DFT results

gaseous IrF3(NH2)⁻, triplet, anion of: amidotrifluoroiridium
functional: r2SCAN-D4//ωB97X-D3(BJ)
remark: the singlet is spin-contaminated, so the true gap may differ much
triplet-to-singlet electronic energy change: 0.23 eV

wz-AlN with a cation-site In concentration of 25%, unstressed, one Al$_{36}$In$_{12}$N$_{48}$ SQS, +P to −P along the lowest unconstrained path located, 48 f.u. switched
functional: HSE06 on r2SCAN+rVV10 geometries
calculated E$_{gap}$ (at the transition state): 3.38 eV

amorphous oxide of In and Zn in the atomic ratio 1:3, Zn atom (bonded to 4 O; 3.86 Å from the defect) at interstitial H (charge -1; as a hydroxyl; nearest metals In at 2.3 Å, Zn at 2.4 Å, Zn at 2.6 Å, In at 2.7 Å and Zn at 2.7 Å)
functional: LAK on r2SCAN geometries
remark: such values missed their lab check; a learned potential made the glass; it may ionize in a larger cell; metals trap two of the electrons, and in HSE06 such forms are almost never as stable as charge +1
electric quadrupole interaction constant C_Q(⁶⁷Zn): 10.9 MHz

Ir(111) with a quarter monolayer of O adsorbed at fcc hollows in a (2×2) pattern, O atom (bonded to C, and to Ir of the surface) of intact adsorbed hexafluoroacetylacetone (enol), adsorption density 0.98 nm⁻²
functional: r2SCAN+rVV10
remark: a bond of the surface opens
O–C bond length: 1.24 Å
bond length between adsorbate O and surface Ir: 2.14 Å
vertical position with respect to the top non-H surface atom prior to adsorption: 0.9 Å

gaseous InCl3(py)⁻, doublet, anion of: trichloro(pyridine)indium
functional: ωB97X-D3(BJ)
zero-point vibrational energy: 2.472 eV

amorphous Si$_{3}$N$_{4}$ surface with 4.3 NH$_{2}$ nm⁻² and 4.3 NH nm⁻², 1,2,4-triazole adsorbed, simulation cell cross-section 1.16 nm²
functional: r2SCAN+rVV10
remark: not checked against measurements; one patch of a glass that a learned potential made; the slab has a lower form
molecular adsorption energy, E(surface + molecule) − E(surface) − E(molecule): -1.09 eV

gas-phase dissociation MgCl(OtBu) → Mg(OtBu) + Cl
functional: ωB97M-V//ωB97X-D3(BJ)
remark: not checked against measurements
bond strength (BDE, 0 K): 4.88 eV

NiNbTe$_{5}$ (Cmcm, orthorhombic), r2SCAN-optimized geometry with lattice parameters a < b < c
functional: LAK
remark: without dispersion, so weakly bound layers or chains may lie too far apart
⟨v$_{F}$⟩: 6.68 ×10⁵ m/s

the gas-phase dissociative ionization e⁻ + Ru(CO)4(CNMe) → Ru(CO)4⁺ + CNMe + 2 e⁻, CNMe: methyl isocyanide
functional: PBE0-D3(BJ)//ωB97X-D3(BJ)
remark: not checked against measurements
reaction threshold energy from thermochemistry at 0 K: 9.19 eV

non-crystalline In–Ga–Zn oxide with [In]:[Ga]:[Zn] = 4:2:3, O atom (of a hydroxyl; neighbours In at 2.22 Å (which has 6 O), In at 2.29 Å (6 O), In at 2.36 Å (7 O); H at 0.971 Å; 0.97 Å from the defect) at interstitial H (charge +1; as a hydroxyl; nearest metals In at 2.7 Å, Ga at 2.7 Å, In at 2.8 Å, In at 2.8 Å and Ga at 3.2 Å), convolved with a 1 eV broadening function, energies calibrated on the observed peak of ZnO
functional: r2SCAN with half a core hole
remark: such values missed their lab check; a learned potential made the glass
oxygen K-edge photoabsorption onset (defined by σ reaching 0.25 Mb): 533.84 eV
E$_{centroid}$ (O K-edge XAS, 528–548 eV): 539.59 eV
1st peak energy in O K-XANES (of 2 peaks): 535.7 eV
E$_{peak}$ (O K-edge XAS, 2nd of 2 peaks): 540.5 eV

ZnGaInO$_{4}$ (P2/m, monoclinic), vacancy-tungsten pair (V$_{\mathrm{In}}$–W$_{\mathrm{In}}$), Ga and Zn ordered in rows, charge +1, spin 1/2, on the In site with 6 O at a mean 2.19 Å and the In site with 6 O at a mean 2.19 Å, about C1 symmetry, nucleus: W with 6 O at 1.80 to 2.17 Å, part of the defect, 5.23 Å from the atom with the most spin
functional: DD-PBE0 on HSE06 geometries
atomic spin population (Voronoi partitioning): 0.000 electrons

wurtzite ZnO with 16.7% Li and 16.7% B on the cation sublattice, unstressed, disorder represented by a single Zn$_{32}$Li$_{8}$B$_{8}$O$_{48}$ quasirandom cell
functional: r2SCAN+rVV10
volume per cation: 21.23 Å^3
ratio of lattice constants c/a: 1.597
internal parameter u averaged over the cell: 0.3771

(Y, F) co-doped rutile TiO$_{2}$ with 1 Y replacing Ti and 1 F replacing O in 8 formula units, lowest-energy configuration in the search, zero-stress geometry, symmetry Cm
functional: r2SCAN+rVV10
remark: not checked against measurements
average bond length at the Ti sites: 1.934 Å
d$_{min}$ of Ti bonds: 1.822 Å
effective co-ordination number of titanium: 5.4
largest deviation of Ti from its ideal lattice site: 0.27 Å
average bond length at the Y sites: 2.202 Å
d$_{min}$ of Y bonds: 2.166 Å

decomposition of HCO* to CO* and H* on the Sc/Si-terminated (010) surface of ScSi indexed with c < a < b
functional: rev-vdW-DF2
remark: this method missed its lab check; the program warned about an electronic state
activation energy from the adsorbed reactant: 0.67 eV

compacted SiO$_{2}$ glass, one Xe atom
functional: transition-state theory on rev-vdW-DF2 on r2SCAN+rVV10 geometries
remark: not checked against measurements; the glass is a bond-switching model; uncertain by an order of magnitude or more; a real film may be far more permeable
common logarithm of the infinite-dilution permeability in mol m⁻¹ s⁻¹ Pa⁻¹ at T = 25 °C (median of 5 supercells): -89.3
common logarithm of the infinite-dilution permeability in mol m⁻¹ s⁻¹ Pa⁻¹ at T = 200 °C (median of 5 supercells): -61.7
common logarithm of the infinite-dilution permeability in mol m⁻¹ s⁻¹ Pa⁻¹ at T = 400 °C (median of 5 supercells): -47.8
common logarithm of the infinite-dilution permeability in mol m⁻¹ s⁻¹ Pa⁻¹ at T = 900 °C (median of 5 supercells): -33.7

anatase cell of 8 TiO$_{2}$ units with 1 Bi and 1 Ta occupying Ti positions, space group P1, fully optimized lattice, most stable atomic arrangement found, axes referred to ideal anatase with a ≤ b
functional: GGA-PBEsol
remark: not checked against measurements; includes local shifts around the defects
average a-axis polar displacement of titanium atoms: 0.008 Å
site-averaged Ti polar displacement δ$_{b}$: 0.023 Å
average polar shift of Ti in the c direction: 0.069 Å